Computed values

According to PBEsol, the Ca-Au-Ga-Al compound CaAuGaAl₂ [I4mm, No. 107] has a product of resistivity and electron mean free path along the c direction of 13.25 10⁻¹⁶ Ω m².
According to HSEsol, L12 AgCu3 [Pm-3m] (on the lattice of PdCu3) (remark: doubtful) has a mean Fermi velocity ⟨v_F⟩ of 10.50 10⁵ m/s.
According to optB86b-vdW, the Ag-Al compound AgAl₅ [P1̄, No. 2] has a DOS within ~0.2 eV of E_F of 0.337 states/eV per atom.
At the r²SCAN+D3(BJ) level, Mg₃Zn₃S₅Se [P3m1, No. 156] shows a harmonic average of the effective mass of holes over crystal directions of 0.468 mₑ.
According to PET-MAD-S 1.6 (machine-learned potential), platinum boride (Pt₂B) [Pnnm, No. 58] has a B_0 of 213 GPa.
According to PBEsol+DMFT, nickel molybdenum oxide (NiMoO₃) [R3̄, No. 148] (+2% biaxial strain in the (0001) plane, other dimensions held) has a calculated E_g of 0.00 eV.
According to LDA, YNiSiN [P4/nmm, No. 129] has a formation energy from the elements of -1.36 eV atom⁻¹.
According to LDA, Pb₂Ge₂S₃Se [R3̄m, No. 166] (on the lattice of Pb2Sn2S3Se) (remark: doubtful: the gap is so narrow that the bands may be crossed or inverted) has a calculated minimum direct energy gap of 0.105 eV.
At the HSEsol level, BeCu4S4Te [R3m] shows a DOS within ~0.2 eV of E_F of 0.421 states/eV per atom.
According to PET-OMat-S (machine-learned potential), Ga2AlP2As [P-3m1] has a minimum optical phonon frequency ω_min at the Γ point (imaginary modes negative) of 32.31 cm^-1.
According to r²SCAN+D3(BJ)-ATM, SrSiTeO₆ [P6̄c2, No. 188] (on the lattice of BaSiTeO6) (remark: without LO-TO splitting) has a maximum zone-center phonon frequency (no LO-TO splitting) of 798 cm^-1.
At the HSE06 level, cubic CdO₂ shows a volume of 12.5 Å^3/atom.
According to rVV10, titanium hafnium tantalum selenide (TiHfTaSe₆) [P3m1, No. 156] has a volume of 23.7 Å^3/atom.
According to r2SCAN, the Co-Ir-Al compound Co₂IrAl₃ [P4/mmm, No. 123] has a formation energy from the elements of -0.71 eV atom⁻¹.
In the lab, unstrained CoFe (Pm-3m) shows a saturation moment per atom of 2.42 μB (ordered alloy). At the r²SCAN-L level, CsCl-type CoFe (+1.2% biaxial strain in the (110) plane) shows a net magnetic moment μ of 2.30 μ_B/atom.
When Na2Mg2Si2O7 (phase not stated) is measured, the refractive index is 1.641 (at 589 nm, least principal value). According to PBEsol, Na₂Mg₂Si₂O₇ [P3̄1m, No. 162] has an average electronic part of the relative permittivity of 2.842, a directionally averaged long-wavelength refractive index of 1.686 and an optical anisotropy Δn (n_e − n_o) of 0.013.
At the r2SCAN level, the Ag-Au compound Ag₃Au₅ [Amm2, No. 38] shows a DOS within ~0.4 eV of E_F of 0.273 states/eV per atom, a highest phonon frequency at q = 0 for the cell used in the calculation of 160.2 cm^-1 and an alloy formation energy referenced to the P63/mmc phases of gold and silver of -66.60 meV/atom.
According to r2SCAN, RhAsTe [P2₁3, No. 198] (remark: without LO-TO splitting) has a maximum zone-center phonon frequency (no LO-TO splitting) of 245 cm^-1.
At the r2SCAN level, the Pd-In compound Pd₇In [I4/mmm, No. 139] (+3% uniaxial strain along [100], other dimensions held) shows a minimum optical phonon frequency ω_min at the Γ point (imaginary modes negative) of 85.20 cm^-1.
According to r2SCAN, the Ta-Ag-Al compound Ta₂AgAl [I4/mmm, No. 139] (remark: doubtful) has a mean Fermi velocity ⟨v_F⟩ of 4.604 10⁵ m/s and a ħω_p,c of 3.709 eV.
According to SCAN, the Ti-Ir-Pt compound TiIrPt₂ [P4/mmm, No. 123] has a DOS within ~0.2 eV of E_F of 0.485 states/eV per atom and a mean Fermi velocity ⟨v_F⟩ of 4.651 10⁵ m/s.
At the HISS level, TiSiC₂ [R3m, No. 160] (-1% biaxial strain in the (0001) plane) shows a volume of 11.3 Å^3/atom.
According to optB88-vdW, the Hf-Ti-Au compound HfTiAu [P4/nmm, No. 129] has a DOS within ~0.2 eV of E_F of 0.448 states/eV per atom.
According to r2SCAN, indium oxide (InO) [I4/mmm, No. 139] (+2% biaxial strain in the (001) plane, other dimensions held) has an average nearest-neighbor distance of 2.224 Å, a minimum first-shell coordination distance d_min of O of 2.224 Å and a longest O–neighbour distance in the first coordination sphere of 2.224 Å.
At the r2SCAN level, barium hafnium selenide (Ba₂HfSe₄) [I4/mmm, No. 139] (+1.5% biaxial strain in the (001) plane) shows a calculated minimum direct energy gap of 1.050 eV.
At the PBEsol level, Ru₂GeAl [P4/mmm, No. 123] shows a volume of 13.3 Å^3/atom.
According to PET-OMAD-S (machine-learned potential), the Cs-Na-Bi compound CsNa₂Bi [Pmmn, No. 59] (at 6 GPa) (remark: doubtful: the result may have an error that comes from the set-up or the analysis) has a minimum optical phonon frequency ω_min at the Γ point (imaginary modes negative) of 83.13 cm^-1.
At the PBEsol level, CsKRb₂Mg₄As₄ [I4mm, No. 107] shows a Debye temperature from elastic constants of 234.3 K.
At the MACE-MPA-0 (machine-learned potential) level, YAlOSe₂ [P4/nmm, No. 129] shows a volume of 19.7 Å^3/atom.
According to PBEsol, In₃GaP₃Sb [R3m, No. 160] (-3% uniaxial strain along [1-100]) has a minimum optical phonon frequency ω_min at the Γ point (imaginary modes negative) of 36.16 cm^-1.
At the PBEsol+SOC level, magnetite (Fe₃O₄) [Fd3̄m, No. 227] (at 20 GPa) shows a calculated E_g of 0.00 eV.
At the PBEsol level, the Li-Mg-Sc-Pt compound LiMg₃Sc₄Pt₄ [P1̄, No. 2] shows a formation energy from the elements of -0.85 eV atom⁻¹.